Calculated properties

Compound	Space group	Theory	Mean atomic volume [Å³ per atom]
Cu3Zr	P63/mmc, hexagonal	r2SCAN	14